DFT results

Q: What does r2SCAN+D3(BJ) give for a Te substitutional on Se (Te_Se) in MoWS2Se2 (No. 187) (on 1 of 8 sublattice sites)?
A: The a is 3.246 Å, the unit-cell edge length c is 12.80 Å, the doped-site bond distance d_avg, averaged over the 3 nearest neighbours is 2.693 Å and the ΔV_atom/V_atom is 1.686 %.

Q: What does PBE+D3(BJ) give for a S substitutional on Se (S_Se) (site 3 of 4) in MoW3Se8 (No. 25) (on 1 of 16 sublattice sites)?
A: The a is 3.272 Å, the b is 12.75 Å, the unit-cell edge length c is 5.667 Å, the doped-site bond distance d_avg, averaged over the 3 nearest neighbours is 2.411 Å and the ΔV_atom/V_atom is -0.716 %.

Q: What does PBE give for the (11-20) surface of Ge3C (P-6m2) (9.1 Å film)?
A: The surface energy per unit area is -0.19 J/m2.

Task: estimate the PBE+D3(BJ) result for a 2D sheet of InS (No. 194) (1-layer slab).
Answer: E_f -0.55 eV/atom

Q: What does PBE give for the neutral O vacancy (V_O) (next to 1 Al and 1 Cu) in AlInCu2O4 (No. 10) (in-plane biaxial strain of -0.8%, (001) orientation (parent hexagonal {0001}), 32-atom simulation cell)?
A: The average displacement of first-nearest-neighbor atoms away from the defect site is -0.026 Å and the maximum atomic displacement in the host lattice is 0.436 Å.

Q: What does SevenNet-0 (machine-learned potential) give for Al4YN5 (No. 87)?
A: The E_f is -1.13 eV/atom.

Q: What does PBE give for a zincblende SnGe(110) slab (4.4 Å slab, dangling bonds saturated with H)?
A: The conduction band minimum below the vacuum level is 3.52 eV.

Q: What does PBEsol give for a BAlNP(11-20) slab (No. 160) (4.7-Å-thick slab)?
A: The valence band maximum below the vacuum level is 5.15 eV.

Q: What does PBE give for Cr4ZnCaS8 (No. 216)?
A: The net magnetization is 0.86 μ_B/atom.

Q: What does PBE give for Sn substituting for Bi in Laves phase CsBi2 (Fd-3m) (1 in 16)?
A: The a is 9.818 Å, the doped-site bond distance d_avg, averaged over the 6 nearest neighbours is 3.434 Å and the ΔV_atom/V_atom is -0.105 %.

Q: What does LDA give for a sheet of WMoSe4 (Pmma) (2 layers)?
A: The conduction band minimum below the vacuum level is 4.17 eV.

Task: estimate the PBE result for an ilmenite-type TiMgO3(0001) slab (4.7-Å-thick slab).
Answer: conduction band minimum below the vacuum level 2.10 eV